Simulation summary

formula, system, method, highest occupied orbital eigenvalue εH at 0.4 Å [eV], highest occupied orbital eigenvalue εH at 0.45 Å [eV], highest occupied orbital eigenvalue εH at 0.5 Å [eV], highest occupied orbital eigenvalue εH at 0.6 Å [eV], highest occupied orbital eigenvalue εH at 0.7 Å [eV], highest occupied orbital eigenvalue εH at 0.8 Å [eV]
lutetium–tantalum neutral-atom pair in isolation, putative electronic ground state, scalar-relativistic r2SCAN, -3.31, -2.76, -5.01, -5.20, -5.92, -4.89